r2SCAN meta-GGA run on CuIrNi (Cmcm) finished: Ir quadrupolar coupling constant CQ (absolute value) = 25.8 MHz, highest pure quadrupole resonance frequency of iridium = 13.6 MHz, EFG asymmetry parameter η at the Cu site = 0.26
r2SCAN meta-GGA run on Zn2AuGd (Cmcm) finished: Au quadrupolar coupling constant CQ (absolute value) = 168 MHz, highest pure quadrupole resonance frequency of gold = 94.2 MHz
r2SCAN meta-GGA run on Ir3GdB2 (P6/mmm) finished: Ir quadrupolar coupling constant CQ (absolute value) = 114 MHz, highest pure quadrupole resonance frequency of iridium = 57.3 MHz, Vzz at the B nucleus = 0.12 ×10²¹ V/m², B quadrupolar coupling constant CQ (absolute value) = 0.118 MHz, highest pure quadrupole resonance frequency of boron = 0.059 MHz
r²SCAN+rVV10 run on TiHgCs2S4 (Fddd) finished: Hg quadrupolar coupling constant CQ (absolute value) = 155 MHz, highest pure quadrupole resonance frequency of mercury = 77.3 MHz
r²SCAN+U run on Ni2HgRb3F9 (P-3m1) finished: Ni quadrupolar coupling constant CQ (absolute value) = 0.047 MHz, highest pure quadrupole resonance frequency of nickel = 0.024 MHz
r2SCAN meta-GGA run on Au2IrY5 (Pbam) finished: Au quadrupolar coupling constant CQ (absolute value) = 356 MHz, highest pure quadrupole resonance frequency of gold = 184 MHz
r²SCAN+rVV10 run on TaAuRb2Te4 (Fddd) finished: Au quadrupolar coupling constant CQ (absolute value) = 199 MHz, highest pure quadrupole resonance frequency of gold = 99.7 MHz
r2SCAN meta-GGA run on IrRe (P-6m2) finished: Ir quadrupolar coupling constant CQ (absolute value) = 274 MHz, highest pure quadrupole resonance frequency of iridium = 137 MHz
r2SCAN meta-GGA run on KOsOF4 (C2/m) finished: Os quadrupolar coupling constant CQ (absolute value) = 722 MHz, highest pure quadrupole resonance frequency of osmium = 366 MHz
r2SCAN meta-GGA run on IrRuLa4 (Cmmm) finished: Ir quadrupolar coupling constant CQ (absolute value) = 171 MHz, highest pure quadrupole resonance frequency of iridium = 85.4 MHz
r2SCAN meta-GGA run on IrCaF6 (C2/m) finished: Ir quadrupolar coupling constant CQ (absolute value) = 919 MHz, highest pure quadrupole resonance frequency of iridium = 459 MHz
r2SCAN meta-GGA run on Hg3Eu (P63/mmc) finished: Hg quadrupolar coupling constant CQ (absolute value) = 86.7 MHz, highest pure quadrupole resonance frequency of mercury = 43.4 MHz